We ran r2SCAN+rVV10 on BiAl2SbO6 (space group No. 146) and found that its shear elastic modulus is 35 GPa and its modulus of elasticity is 85 GPa.
When Na2CrSe2 (space group No. 12) is calculated with DFT (r2SCAN), the largest site-resolved magnetic moment is 3.51 μB, the μ_0M_s is 0.00 T and the magnetic energy difference ΔE = E_other − E_FM (lowest-energy other order) is -11.1 meV per magnetic atom.
We ran r2SCAN+U on SrMnHf2O6 (space group Cmcm) and found that its formation enthalpy is -3.39 eV atom⁻¹.
We ran hybrid DFT (HSE06) on monoclinic NdO(OH) (remark: 4f levels left out) and found that its calculated minimum direct band gap is 5.61 eV.